Crystal; Symmetry; Method; Mixing energy relative to Cd6SSe2Te3 and Mg6SSe2Te3 in the Cm structure [meV/atom]
Mg4Cd2SSe2Te3; Cm; PBE; 11.04